First-principles data

crystal	space group	case	functional	remark	magnetic moment [μB/atom]	experimental value
VMoS3Te	P3m1	-	rVV10+SOC	-	0.13	-
Zn3V	Cmcm	-	PBEsol+SOC	-	0.19	-
Pt2Mn3	P4/mmm	uniaxial ε_[100] = +2%, ε_⊥ = 0	WC	not the ground state; doubtful	1.82	-
IrV	Pm-3m	-	HSEsol	-	0.98	-
NiCoRuW	Pmmm	+1% (001) biaxial strain	r2SCAN meta-GGA	-	0.30	-
InCrCu2O4	C2/m	-	PBEsol+SOC	not the ground state	0.00	-
MnIn	Pm-3m	-	PBEsol+SOC	not the ground state	0.00	-
Heusler Co2MnGa	Fm-3m	+1.6% uniaxial strain along [110], other dimensions held	LDA+SOC	-	1.02	unstrained Co2MnGa (cubic Heusler, Fm-3m): saturation moment per atom 1 μB